Computed values

reaction Ni(EtCp)2* → Ni(EtCp)* + (EtCp)* on Ni/Si-terminated NiSi(111) precovered with 2.6 Si per nm², simulation cell of 1.54 nm² in the surface plane / optB88-vdW//rev-vdW-DF2 (remark: the same calculation in rev-vdW-DF2 missed its lab check on clean surfaces' barriers; DFT didn't follow the whole path) / forward activation barrier from the adsorbed reactant: 1.33 eV / transition-state level on the energy profile, with the gas-phase reactant as zero: -0.59 eV
amorphous In-Zn oxide (In:Zn = 1:5), Zn atom (bonded to 4 O; 3.28 Å from the defect) at an O vacancy (charge +2; the missing O was bonded to 4 Zn; nearest metals Zn at 2.0 Å, Zn at 2.1 Å, Zn at 2.3 Å, Zn at 2.5 Å and Zn at 3.3 Å) / DFT (r2SCAN) (remark: not checked against measurements; a learned potential made the glass; includes a lasting rearrangement of the glass; without the cell's charged background, about 0.2 eV higher per unit of positive charge; with the core hole its sign may differ) / initial-state contribution to the Zn 1s binding energy shift from the average over Zn atoms in the defect-free film: 0.14 eV / Zn 1s binding energy shift in the initial-state approximation, relative to the same atom without the defect: 0.10 eV
bare β-Ga2O3(010), surface Ga atom (bonded to 3 O, and to O of the adsorbate; 0.4 Å below the adsorbate-free surface's top heavy atom) beside intact adsorbed acetic acid, coverage 0.73 per nm² / r2SCAN ΔSCF on r2SCAN+rVV10 geometries (remark: its lab check passed, but had no case like this; the surface is metastable, as it has a lower form; at best metastable, as a reacted form is lower; a bond of the surface opens) / gallium 2p3/2 core-electron binding energy shift (ΔCEBE) from the same level in the substrate: 0.23 eV / ΔBE_initial(Ga 2p3/2) vs. substrate peak: 0.22 eV / screening component of the substrate-referenced gallium 2p3/2 binding-energy shift: 0.01 eV
gaseous CrO2(OH)(OtBu), name: (tert-butoxo)(hydroxo)dioxochromium / ωB97M-V//ωB97X-D3(BJ) / contribution of oxygen 2p atomic orbitals to the molecular orbital that loses an electron on vertical ionization: 70 % / contribution of carbon 2p atomic orbitals to the molecular orbital that loses an electron on vertical ionization: 22 % / root-mean-square (RMS) radius of the orbital from which the electron is removed in vertical ionization: 1.9 Å
Al0.75Sc0.25N (wurtzite), Zr content 6.25% of cation sites, compensating cation vacancies 2.08% of cation sites, Al32Sc12Zr3N48 SQS (one configuration), (0001) film strained biaxially by 0%, homogeneous +P to -P or reverse switching through the layered hexagonal structure / r2SCAN+rVV10 / VTS per cation: 20.93 Å3 / ratio of lattice constants c/a at the transition state: 1.375 / computed energy band gap (at the transition state): 1.9 eV
fluorinated monoclinic ZrO2(-111), with 18.0 F per nm², reaction Zr* + 4 F* + 4 Htfac(g) → Zr vacancy + Zr(tfac)4(g) + 4 HF(g) (tfac = trifluoroacetylacetonate) at a top Zr atom (originally bonded to 6 F; already out on the surface, 6.4 Å from its lattice site), in a rebuilt form of the surface, 1.33 nm² cell / RPBE//r2SCAN+rVV10 (remark: r2SCAN+rVV10 missed its lab check on which materials etch; the surface has many rebuilt forms, and lower ones may exist; the surface is metastable, as it has a lower form) / overall reaction energy, normalised to the number of atoms removed: 2.64 eV
clean Co(0001), gain peak (mostly the symmetric C-H stretch of CH2 bonded to C and S) in the infrared difference spectrum (after less before, reacting groups only, field normal to the surface, 20 cm-1 line width) of the step EtSH → SEt* + H* (EtSH dissociates at a bond to H), lateral cell size 0.8 nm² / r2SCAN+rVV10 (remark: such values missed their lab check in r2SCAN+rVV10; the product may have lower forms) / harmonic wavenumber: 3044 cm-1
RuTi [Pm-3m, No. 221], Sn atom occupying a Ti lattice site, chemical-potential range limited by precipitation of the pure elements or by vacancies forming spontaneously, without other compounds as competing phases / optB86b-vdW on r2SCAN geometries (remark: not checked against measurements) / Sn impurity formation energy in the Ru-rich limit, referenced to bulk Sn: -0.55 eV / Sn impurity formation energy in the Ti-rich limit, referenced to bulk Sn: 0.98 eV
isolated W adatom at the A-type step (square microfacet) of Ir(111) / transition-state theory on RPBE with r2SCAN+rVV10's prefactor (remark: the same calculation in r2SCAN+rVV10 missed its lab check on barriers) / jump rate per path over the step edge to the lower terrace at 25 °C: 8.8e-07 s⁻¹ / jump rate per path over the step edge to the lower terrace at 100 °C: 0.0047 s⁻¹ / jump rate per path over the step edge to the lower terrace at 250 °C: 83 s⁻¹ / jump rate per path over the step edge to the lower terrace at 400 °C: 19000 s⁻¹
alpha-Al2O3, La atom occupying an Al lattice site, lowest-energy configuration for each charge state / hybrid DFT (HSE06) (remark: not checked against measurements) / (+1/0) defect level above the top of the valence band: 0.78 eV / pressure coefficient of the (+1/0) transition level relative to the valence band maximum: -4 meV/GPa / shift per unit pressure of the (+1/0) trap depth measured from the conduction band edge, EC − ET: 55 meV/GPa
bare β-Si3N4(0001), Cl atom (bonded to Ta, and to Si of the surface; Cl-Ta 2.85 Å, Cl-surface Si 2.08 Å) of intact adsorbed TaCl5, coverage 0.67 per nm² / HSE06 ΔSCF on r2SCAN+rVV10 geometries (remark: not checked against measurements; the surface is metastable, as it has a lower form; partly dissociated, with a bond stretched by over 18%) / Cl 2p3/2 CLS relative to gas-phase TaCl5 (Cl bonded to Ta, averaged over 5 atoms): -0.08 eV
ZrSiO4 [I41/amd], Y on Zr's site next to a vacancy of O, charge +1, atom: O with 2 Si at 1.65 to 1.75 Å and 1 Zr at 2.33 Å, 4.2 Å from the defect / r2SCAN ΔSCF (remark: such values missed their lab check) / ΔBE(O 1s) vs. defect-free bulk: 1.61 eV / O 1s initial-state CLS vs. defect-free bulk: 1.33 eV / core-hole screening component of the oxygen 1s XPS chemical shift vs. the defect-free crystal: 0.28 eV
amorphous In-Ga-Zn-O (In:Ga:Zn = 1:1:4), Zn atom (bonded to 4 O at 1.92 to 2.08 Å), quenched sample no. 5, free of defects / HSE06 on r2SCAN geometries (remark: such values missed their lab check; a learned potential made the glass) / ⁶⁷Zn C_Q: 28.1 MHz
hydroxylated anatase TiO2 (001) facet with 4.7 singly coordinated OH groups per nm², intact adsorbed MeSH, coverage 0.78 × 10¹⁴ cm⁻² / r2SCAN on r2SCAN+rVV10 geometries (remark: the real surface's full reconstruction is left out) / vacuum-level shift upon adsorption (vs. the adsorbate-free surface): -0.38 eV
Si-H bond oxidation by H2O2 in aqueous solution (Si cluster model SiH(SiH3)F-H), explicit solvation by 3 extra waters, 1 molar etchant, oxidation in more than one elementary step / DLPNO-CCSD(T)/CBS//B3LYP-D4 plus ωB97M-V/SMD solvation (remark: this method missed its lab check) / complexation free energy at 25 °C (reactant complex minus separated reactants): 29.9 kJ mol⁻¹ / Gibbs free energy change for forming the intermediate adduct from the separated reactants at 25 °C: 59.8 kJ mol⁻¹ / Gibbs free energy of TS2 (H–O formation, Si–H and O–O cleavage, H transfer) relative to the separated reactants at 25 °C: 110.6 kJ mol⁻¹ / G_rel of the product complex (25 °C, reference: infinitely separated reactants): -428.6 kJ mol⁻¹
Al(N(CH3)2)3 adsorbed on Al-terminated RuAl(100) precovered with 1.9 tmm per nm², 1.61 nm² cell, tmm: trimethylenemethane / r2SCAN+rVV10//rev-vdW-DF2 (remark: the same calculation in rev-vdW-DF2 missed its lab check on clean surfaces) / energy of adsorption (negative = exothermic): -2.56 eV / coverage-induced change in adsorption energy from the clean surface (positive if weaker): 0.56 eV